Simulation summary

crystal, symmetry, system, method, result
Zn4CdMgO6, -, "(100) thin film, about 13 Å thick ({001} on the underlying tetragonal axes), with Sn for the outermost Zn", DFT-r2SCAN, conduction band minimum below the vacuum level 3.87 eV
monoclinic SnCd2Cs2Te4, No. 12, -, MS-PBEl, theoretical smallest direct gap 1.334 eV